According to HSE, Ir on W's site in WO3 (P21/c) has an Ir–O nearest-neighbour bond length for charge +3 of 1.72 angstrom, a magnitude of the Ir displacement from its lattice site for defect charge +3 of 0.18 angstrom, an Ir–O nearest-neighbour bond length for charge +2 of 1.76 angstrom, a magnitude of the Ir displacement from its lattice site for defect charge +2 of 0.19 angstrom, an Ir–O nearest-neighbour bond length for charge +1 of 1.75 angstrom and a magnitude of the Ir displacement from its lattice site for defect charge +1 of 0.17 angstrom.
At the DD-RSH-CAM level, the point defect Ir_Y in C-type yttria (Wyckoff 8a site, 6-fold coordinated by O, mean neighbour distance 2.28 Å) (remark: this charge state isn't settled) shows an Ir–O nearest-neighbour bond length for charge -4 of 2.05 angstrom and a magnitude of the Ir displacement from its lattice site for defect charge -4 of 1.43 angstrom.
At the DD-RSH-CAM level, the point defect Ir_Al in YAG (YAG) (Ia3̄d) (Wyckoff 16a site, 6-fold coordinated by O, mean neighbour distance 1.92 Å) shows an Ir–O nearest-neighbour bond length for charge 0 of 2.05 angstrom, a magnitude of the Ir displacement from its lattice site for defect charge 0 of 0.00 angstrom, an Ir–O nearest-neighbour bond length for charge -1 of 2.10 angstrom, a magnitude of the Ir displacement from its lattice site for defect charge -1 of 0.00 angstrom, an Ir–O nearest-neighbour bond length for charge -4 of 2.00 angstrom and a magnitude of the Ir displacement from its lattice site for defect charge -4 of 1.20 angstrom.